Calculated properties

Calculations on interstitial oxygen near the interface between amorphous HfO₂ and the underlying amorphous InGaZnO₄ (1.1 Å into the amorphous HfO2 from interface 2, bonded to 1 Hf + 1 O + 1 Zn at charge +2, bonded to 3 Hf at charge -2) with HSE (remark: one site in one model; its depth differs with its charge; this method missed its lab check) yield an effective correlation energy U (charge +1) of -0.81 eV and an effective correlation energy U (charge 0) of 2.14 eV.